{"compound": "nitrogen dioxide", "space_group": "P1̄", "system": "at 3 gigapascals", "method": "HSE06+D3", "me* [mₑ]": 2.13}